DFT results

[rev-vdW-DF2] hydroxylated (101) face of α-cristobalite SiO2 with 4.9 OH nm⁻² present as single silanols, band of the Si-O stretch of OH bonded to Si (mixed with the bend of OH bonded to Si; motion of the slab's own bonds; the lower in wavenumber of 2 such; 3 modes per cell) at the reacting site before the step O-HfCl3* + glycol → O-HfCl2(OCH2CH2OH)* + HCl (earlier: HfCl4 binds at O-H and loses Cl as HCl), cell area 1.6 nm² (remark: not checked against measurements): IR intensity per cell with the field normal to the surface = 190 km/mol